Formula  Space group  Case  Functional  Remark  Result
RuFeSi  Cmcm, orthorhombic  -  DFT (LDA)  -  DOS within ~0.2 eV of EF 1.012 states/eV per atom; spin polarization near EF -11.19 %; maximum atom-resolved spin moment 1.486 μ_B
Ni3GeTe2  P6_3/mmc, hexagonal  ultrathin sheet, number of layers: 1  r²SCAN+rVV10  -  DOS within ~0.2 eV of EF 0.540 states/eV per atom
ordered Ba2.5Ca0.5Mg2(101) surface  P4/mmm, tetragonal  slab thickness = 12.7 Å  MS0  doubtful  DOS within ~0.2 eV of EF 1.134 states/eV per atom
SrCuGe(11-20) surface  P-6m2, hexagonal  slab thickness = 10.4 Å  DFT-r2SCAN  -  DOS within ~0.2 eV of EF 0.648 states/eV per atom
Pt2AuAg3(0001) surface  P-3m1, trigonal  slab thickness = 14.1 Å  GAM  doubtful  DOS within ~0.2 eV of EF 0.400 states/eV per atom
ZrMoN  P4/nmm  -  DFT-PBEsol  -  DOS within ~0.2 eV of EF 0.443 states/eV per atom
LaAuAs  P63/mmc  -  N12  -  DOS within ~0.2 eV of EF 0.982 states/eV per atom
CaAg3Ga3(001) surface  P2_1/m, monoclinic  slab thickness = 8.9 Å  DFT-HSE06  -  DOS within ~0.2 eV of EF 0.337 states/eV per atom